Calculated properties

We ran r²SCAN on In3GaAsSb3 in Pm and found that its density is 5.555 g/cm³, its mean distance to the nearest neighbour is 2.675 Å, its lattice constant a is 7.763 Å, its lattice constant b is 4.485 Å, its lattice constant c is 7.786 Å and its β of the conventional cell is 109.6 °.

When ScCo$_{2}$Cd in C2/m is calculated with r²SCAN, the density is 7.526 g/cm³, the mean distance to the nearest neighbour is 2.705 Å and the mean distance from Cd to its 14 nearest neighbours is 2.885 Å.